Computed values

the reaction Mo(CO)6* → Mo(CO)5* + CO* on Mo(111)
functional: rev-vdW-DF2
d(Mo–C) at the transition state for the bond being cleaved: 2.49 Å
ν‡ (magnitude of the imaginary frequency, fixed slab): 43 1/cm
net Bader charge of the adsorbate at the transition state: -3.22 e
zero-point energy correction to the forward activation energy: -0.01 eV

reaction Mo(Cp)* → Mo* + (Cp)* on Si-terminated tetragonal MoSi2(112)
functional: rev-vdW-DF2
remark: a much lower path may exist
d(Mo–C) at the transition state for the bond being cleaved: 2.73 Å
ν‡ (magnitude of the imaginary frequency, fixed slab): 99 1/cm
net Bader charge of the adsorbate at the transition state: -0.21 e
zero-point energy correction to the forward activation energy: -0.09 eV

dissociation of Mo(NH2)(CO)3* into Mo(NH2)(CO)2* and CO* on Mo/N-terminated β-Mo2N(001)
functional: rev-vdW-DF2
d(Mo–C) at the transition state for the bond being cleaved: 2.75 Å
ν‡ (magnitude of the imaginary frequency, fixed slab): 7 1/cm
net Bader charge of the adsorbate at the transition state: -1.92 e
zero-point energy correction to the forward activation energy: 0.01 eV

Mo(CO)4* → Mo(CO)3* + CO* on Si-terminated Mo5Si3(110)
functional: rev-vdW-DF2
d(Mo–C) at the transition state for the bond being cleaved: 2.85 Å
ν‡ (magnitude of the imaginary frequency, fixed slab): 15 1/cm
net Bader charge of the adsorbate at the transition state: -1.20 e
zero-point energy correction to the forward activation energy: 0.00 eV